According to rev-vdW-DF2, (CH₃)₂NNH₂ adsorbed on the Rh(111) surface has a minimum adsorbate–surface N–Rh distance of 2.12 angstrom, a d_C–N of the adsorbed species of 1.48 angstrom and an internal N-N bond length of the adsorbate of 1.49 angstrom.